First-principles data

Within r²SCAN+SOC, C4H18B10N2 (C2/c, No. 15) is found to have a band gap Eg including spin-orbit coupling (r2SCAN) of 3.22 eV. Within r2SCAN, Mg5Ag6 (Immm) is found to have a hyperbolic bandwidth of 0.00 eV and a mean imaginary part of the interband dielectric function from 800 to 2500 nm of 45. Within r²SCAN+rVV10, Ta5Te2 (I4/mmm, No. 139) is found to have a K0 of 76 GPa. Within r²SCAN+U+rVV10, K3TlMn2Br9 (P-3m1, No. 164) is found to have a shortest Mn–Br bond length of 2.60 angstrom, a shortest Tl–Br bond length of 2.90 angstrom and a shortest K–Br bond length of 3.57 angstrom.